Simulation summary

compound; case; theory; remark; result
single Nb dopant replacing a host atom 2.2 Å under the Ir(111) surface; -; rev-vdW-DF2; this method missed its lab check on pure metals; "reaction energy ΔE for host + Nb(s) → Nb-substituted host + Ir(s) -2.68 eV; segregation energy E_seg with respect to the same type of site at a depth of 4.4 Å (negative if this site is favoured) -0.61 eV"
gaseous HfMeCl; name: chloro(methyl)hafnium; binary-encounter-Bethe (BEB) theory on Hartree-Fock orbitals with an ωB97M-V threshold; "not checked against measurements; Hartree-Fock's electronic state may differ from DFT's"; "total electron ionization (EI) cross-section maximum 11.5 Å²; E(σ_max) for electron-impact ionization 63 eV"
isolated slab with 6 metal-atom layers built from bulk P21/c ZrO2 in the (-111) orientation; gadolinium doping in the second cation plane, 2 Gd in place of Zr plus 1 O vacancy per 44 Å², bare surfaces; one-shot HSE06 on r2SCAN+rVV10 orbitals and geometries; the same calculation in r2SCAN+rVV10 missed its lab check; energy change on dopant segregation from the film center (negative if energetically preferred) -0.337 eV per Gd
AlN(0001), with NH2 on three in four of the top Al atoms and NH3 on the rest; reaction N-H* + Ru(dmbd)(CO)3 → N-Ru(CO)3(dmbd·H)* (Ru(dmbd)(CO)3 = tricarbonyl(2,3-dimethylbutadiene)ruthenium), 1.00 nm² cell, gas at 10 Pa; transition-state theory on ωB97M-V//r2SCAN+rVV10; "r2SCAN+rVV10 missed its lab check on sticking probabilities; includes a surface proton's move; the polar slab has an unscreened field; the product can fall back, so it assumes a further step that takes 1 s; with estimated vibrations"; "log10 of the site-normalised net rate (s⁻¹) at 150 °C, parallel reactions not considered -33.7; log10 of the site-normalised net rate (s⁻¹) at 250 °C, parallel reactions not considered -29.8; log10 of the site-normalised net rate (s⁻¹) at 350 °C, parallel reactions not considered -27.0; log10 of the site-normalised net rate (s⁻¹) at 450 °C, parallel reactions not considered -25.1"
HfSiO4 (amorphous); one N2 molecule, in the bottleneck ring (3 Hf, 4 Si, 7 O) of one supercell, centered 1.52 Å from the nearest atom of the undistorted network, nearest contact 2.27 Å (N–Hf); r2SCAN on r2SCAN+rVV10 geometries; "not checked against measurements; a learned potential made the glass"; "gas permeation barrier, taken as the maximum insertion energy along the easiest path through the glass with respect to the free gas 2.12 eV; E_TS − E_min for diffusion (TS: highest point of the easiest path through the glass, min: lowest-energy site) 2.16 eV"
amorphous SiO2 after drying, with 1.4 free OH/nm² and exposed, strained Si centers; "C atom (bonded to 2 H and 2 C; C-C 1.52 to 1.53 Å; one of 2 alike) of intact adsorbed HexSH, areal coverage of 0.69 per square nanometer"; HSE06 ΔSCF on r2SCAN+rVV10 geometries; "its lab check passed, but had no case like this; one small patch, and a learned potential made the glass; the surface is metastable, as it has a lower form"; C 1s core ionization energy (relative to the vacuum level of the surface with no adsorbate, calibrated using one experimental peak) 290.24 eV
a-Si3N4 with 4.3 NH2/nm² and 4.3 NH/nm²; "reaction WF6 → WF5* + F* at a full inhibitor layer of acetic acid (bound by AcOH + NH2* → C2H3O2* + NH3; 4.3 per nm²), surface cell area 1.16 nm², p = 10 Pa"; transition-state theory on r2SCAN+rVV10; "not checked against measurements; its edge-sharing tetrahedra may be unusually reactive; one patch of a glass that a learned potential made; the slab has a lower form; with estimated vibrations"; "Arrhenius activation energy for reaction from the adsorbed state (400 °C) 0.29 eV; log10 of the first-order pre-exponential factor for reaction of the adsorbed species in s⁻¹ at 400 °C 11.8; log10 of the rate constant from the adsorbed state in s⁻¹ at 400 °C 9.6; log10(k_−1/s⁻¹) for the reverse step at 400 °C 6.6; log10 of the site-normalized forward reaction rate in s⁻¹ at 400 °C, treating the reaction as irreversible 0.9"
wurtzite Al0.75Sc0.25N co-doped with Mg on 2.08% of cation sites and O on 2.08% of anion sites; no applied stress, one SQS realization with cell contents Al35Sc12MgN47O; r2SCAN; -; v_L along c at constant D 9.33 km s⁻¹